Computed values

At the rev-vdW-DF2 level, an aluminum substitutional on magnesium (next to 6 Mg and 8 Zn) in tetragonal Mg<sub>5</sub>PtZn<sub>4</sub> (space group P4/mmm) (1 out of 20) (remark: doubtful: it includes the strain energy of another functional's geometry) shows a substitution energy of 0.26 eV. According to r²SCAN, Al substituting for Mg (site 1 of 3) in CaMg5As4 (space group P-3m1) (1 in 35) has a substitution energy of 2.10 eV. At the HSE06 level, a hafnium substitutional on titanium (8-fold site) in hexagonal Ti<sub>5</sub>NiSb<sub>3</sub> (space group P6<sub>3</sub>/mcm) (1 out of 20) shows a substitution energy of 0.37 eV. According to PBEsol, a magnesium substitutional on cobalt in L21 Co<sub>2</sub>MnGa (1 out of 16) has a substitution energy of 1.42 eV. At the PBEsol level, Sb substituting for Ru in NbRu2Al (space group Fm-3m) (1 in 16) shows a substitution energy of 3.93 eV. At the HSE06 level, a tin substitutional on arsenic (site 6 of 6) in monoclinic In<sub>2</sub>Ga<sub>2</sub>PAs<sub>3</sub> (space group Pm) (1 out of 12) (remark: doubtful: it includes the strain energy of another functional's geometry) shows a substitution energy of 1.76 eV. At the PBEsol level, Ag substituting for Au (site 1 of 3) in Ca3Au4 (space group R-3) (1 in 16) shows a substitution energy of 0.82 eV. According to PBEsol, Te substituting for Ti in cubic SrTiO3 (space group Pm-3m) (1 in 7) has a substitution energy of 7.97 eV. According to r²SCAN, a cadmium substitutional on gallium (site 2 of 4) in monoclinic Sr<sub>3</sub>Ga<sub>8</sub> (space group C2/m) (1 out of 24) has a substitution energy of 0.69 eV. According to HSE06, a tin substitutional on germanium (site 2 of 3) in trigonal IrGe<sub>4</sub> (space group P3<sub>1</sub>21) (1 out of 24) has a substitution energy of 0.17 eV. At the HSE06+D3(BJ) level, Ga substituting for Si in NbSiSe (space group P4/nmm) (1 in 8) shows a substitution energy of 0.51 eV. According to HSE06, a tantalum substitutional on molybdenum in tetragonal MgMo<sub>2</sub>Si<sub>2</sub> (space group P4/mbm) (1 out of 12) has a substitution energy of 0.20 eV.